Formula; Symmetry; Method; Remark; Result
monoclinic Ga₂O₃(100) with an OsAl₂(101) overlayer; -; r2SCAN+rVV10 with HSE06 band edges; -; "ΔE_v (OsAl₂ relative to Ga₂O₃) 3.68 eV; ΔE_c (OsAl₂ relative to Ga₂O₃) 0.543 eV"
Zr4TiN5; I4/m; r2SCAN; -; formation enthalpy -1.9 eV/atom
R-3m Ba2NF(10-14) on R-3m RbSmSe2(10-14); -; r2SCAN+rVV10 with HSE06 band edges; 4f levels left out; "ΔE_v (Ba₂NF relative to RbSmSe₂) 0.512 eV; ΔE_c (Ba₂NF relative to RbSmSe₂) -0.161 eV"
Co₂MnSi(111)/RhSi(111) interface; -; r2SCAN+rVV10; -; "work of separation (WoS) 5.34 J/m^2; shortest film–substrate distance 2.34 Å; V_CPD -0.875 eV"
YB₂(101̄0)/RbTbSe₂(101̄4) Schottky contact; -; r2SCAN+rVV10 with HSE06 band edges; "this method failed a lab check: a barrier's change between two metals on one substrate; 4f levels left out"; "n-type Schottky barrier 1.06 eV; p-type Schottky barrier 1.48 eV"
monoclinic HfZrO₄(001) [ferroelectric hafnia (100)]/Ca₂Si(001) interface, fit 2; -; r2SCAN+rVV10; -; "work of separation (WoS) 1.29 J/m^2; shortest film–substrate distance 2.31 Å; interface dipole potential 1.20 eV"
Al(100)/ZrMo₂(100) interface, fit 4; -; r2SCAN+rVV10; -; "work of separation (WoS) 4.52 J/m^2; shortest film–substrate distance 2.65 Å; V_CPD 0.537 eV"
SrPd₂(111)/Bi₂Te₂Se(0001) interface; -; r2SCAN+rVV10; -; "shortest film–substrate distance 2.49 Å; interface dipole potential -1.32 eV"